Simulation summary

ruthenium at a Σ3 (112)[1-10] symmetrical tilt grain boundary in face-centered cubic copper, replacing Cu, 6.39 solute atoms per nm²
functional: r2SCAN meta-GGA
shortest ruthenium-copper distance: 2.52 Å
minimum Ru-Ru distance: 2.53 Å
Bader charge of the Ru solute: -0.15 e
normal expansion relative to the clean grain boundary: 0.09 Å